Calculated properties

r2SCAN gives an In atom (neighbours O at 2.08, 2.09, 2.11, 2.16 and 2.29 Å; nearest metal Ga at 3.00 Å; 2.31 Å from the defect) at an O vacancy (charge +2; the missing O was bonded to 2 In and 2 Ga; nearest metals Ga at 2.1 Å, In at 2.3 Å, Ga at 2.4 Å, In at 2.7 Å and Ga at 3.3 Å) in amorphous oxide with a metal composition of In:Ga:Zn = 2:3:1 (remark: not checked against measurements; a learned potential made the glass; without the cell's charged background, about 0.2 eV higher per unit of positive charge; with the core hole its sign may differ) an initial-state indium 1s core-electron binding energy minus its mean value in the film without defects of 0.44 eV and a defect-induced initial-state shift in the In 1s binding energy of the same atom of 0.68 eV.

RPBE//rev-vdW-DF2 predicts that the reaction Ti(N(CH3)2)3Cp(g) + 2 SiH3N(CH3)2(g) → TiSi2(s) + CpH(g) + 5 CH3NCH2(g) + 5 H2(g) (remark: this method missed its lab check, putting depositions too far uphill) has an electronic reaction energy ΔE$_{r}$ of 5.44 eV, a Δ$_{r}$G at 200 °C, p$_{i}$ = 1 bar for every gas of -0.70 eV, a Δ$_{r}$G at 300 °C, p$_{i}$ = 1 bar for every gas of -1.78 eV and a Δ$_{r}$G at 400 °C, p$_{i}$ = 1 bar for every gas of -2.87 eV.

RPBE on rescaled r2SCAN geometries gives an excess oxygen atom in a-Ru$_{50}$Ti$_{50}$ (ensemble average over cells, no zero-point contribution) (remark: not checked against measurements; for H in metallic glasses such barriers are mostly above the measured ones; a learned potential made the glass) an energy barrier to permeation per permeating atom measured from gas-phase O$_{2}$ (S = 1) of -1.99 eV and an E$_{a}$ for diffusion of 1.70 eV.

r2SCAN gives an O atom (bonded to 1 Ga and 2 Zn; 2.99 Å from the defect) at interstitial H (charge -1; as a hydroxyl; nearest metals Ga at 2.3 Å, Zn at 2.4 Å, Zn at 2.6 Å, Zn at 2.7 Å and Zn at 2.9 Å) in amorphous Ga-Zn oxide (Ga:Zn = 1:1) (remark: not checked against measurements; a learned potential made the glass; metals trap two of the electrons; without the cell's charged background, about 0.2 eV higher per unit of positive charge; with the core hole its sign may differ) an initial-state oxygen 1s core-electron binding energy minus its mean value in the film without defects of -0.44 eV and a defect-induced initial-state shift in the O 1s binding energy of the same atom of -0.17 eV.

PBE0-D3(BJ)//ωB97X-D3(BJ) predicts that gaseous BCl2(hfac) (name: dichloro(hexafluoroacetylacetonato)borane) (remark: not checked against measurements) has a vertical ionisation energy (VIE) of 10.50 eV, a first adiabatic ionization energy of 9.88 eV, a vertical electron affinity EA_v of 2.51 eV, an adiabatic EA of 3.06 eV and a VDE (anion) of 3.56 eV.

binary-encounter-Bethe (BEB) theory on G0W0 levels//ωB97X-D3(BJ) gives gaseous TeCl(NCO) (name: chloro(isocyanato)tellurium) (remark: not checked against measurements) a k$_{iz}$ (Maxwellian, T$_{e}$ = 2 eV) of 4.7e-16 m³/s, a k$_{iz}$ (Maxwellian, T$_{e}$ = 3 eV) of 3.3e-15 m³/s, a k$_{iz}$ (Maxwellian, T$_{e}$ = 5 eV) of 1.9e-14 m³/s and a k$_{iz}$ (Maxwellian, T$_{e}$ = 10 eV) of 9.3e-14 m³/s.

TASK on r2SCAN geometries gives Si-doped diamond (Fd-3m) with [Si] = 5.5×10²¹ cm⁻³ (3.12 at.% on C sites) (regularly spaced neutral dopants, constrained to the pristine r2SCAN cell, no SO coupling) (remark: not checked against measurements) a VBM shift upon doping, with host-core alignment of 0.222 eV, a fraction of spectral weight preserved at the valence band edge of 92 %, a Si-projected weight of the valence-band edge of 5.4 %, an energy shift of the bottom of the conduction band on doping, with the cores of the host atoms lined up of -0.044 eV, a conduction-band-edge spectral weight after doping of 95 % and a silicon character of the conduction band edge of 7.8 %.

HSE06 gives a V_O–H complex near the o-Hf$_{0.5}$Zr$_{0.5}$O$_{2}$(100)/a-SiO$_{2}$ interface (depth in a-SiO$_{2}$ = 0.6 Å, relative to interface 1) (remark: one site in one model) a net spin moment of the cell at charge -1 of 0.00 μB, a d(H–Hf), shortest bond of the H atom, q = -1 of 1.857 Å and a Q(H) from IAO analysis, charge state -1 of -0.34 e.